We ran RPBE+D3 on the CuAl (1 1 0) surface (space group P4/mmm) (4.1 Å thick) and found that its density of states N(E) averaged over approximately E<sub>F</sub> ± 0.2 eV is 0.404 states/eV per atom. When Sn (space group Cmce) is calculated with PBEsol, the density of states N(E) averaged over approximately E<sub>F</sub> ± 0.2 eV is 0.565 states/eV per atom.